First-principles data

AgMgInTe₃ in Cm, #8 by Boltzmann equation in r2SCAN+rVV10 -> proportion of κL due to wave-like phonon tunnelling at 300 K (Boltzmann equation, r2SCAN) 3.23 %, max-to-min anisotropy ratio of the phonon thermal conductivity at 300 K from r²SCAN BTE calculations 1.31, smallest principal value of the lattice thermal conductivity tensor at 300 K from the Boltzmann transport equation with r²SCAN 1.56 W/m·K, average phonon broadening relative to mode frequency at 300 K from the BTE with the r2SCAN functional 3.07 %, r²SCAN+rVV10 κl,avg at T = 300 K 1.77 W/m·K
Mo₂GaC MAX phase, compare: mixture by BEEF-vdW against the same mixture relaxed again -> BEEF-vdW energy relative to the mixture of competing phases 7 meV/atom